Calculated properties

Within r2SCAN, the Σ3 (552)/(112)[1-10] asymmetric tilt grain boundary in fcc Cu is found to have a min. Cu-Cu interatomic distance, d_min of 2.43 Å.